Computed values

With r²SCAN, we obtain for La2RuVO6 (space group P21/c) a mean atomic volume of 12 A^3/atom.

Calculations on Pt3AsTe5 (space group P31m) with r²SCAN yield a mean atomic volume of 25 A^3/atom.

With r²SCAN, we obtain for Ba₂Pt₂CdZn (space group P-4m2) a mean atomic volume of 26 A^3/atom.

With r²SCAN, we obtain for Dy₂ScAlO₆ (space group P2₁/c) a mean atomic volume of 11 A^3/atom.

With r2SCAN+rVV10, we obtain for Al₃SbTe₂Se (space group Cmc2₁) a mean atomic volume of 30 A^3/atom.

Calculations on Sr3BiCuTi3O12 (space group Cc) with r²SCAN yield a mean atomic volume of 12 A^3/atom.

Calculations on LiMg2V4B10F2 (space group R-3m) (no spin) with r²SCAN yield a mean atomic volume of 9 A^3/atom.

Calculations on Th₇Co₄Si₉ (space group P-6) with r²SCAN yield a mean atomic volume of 20 A^3/atom.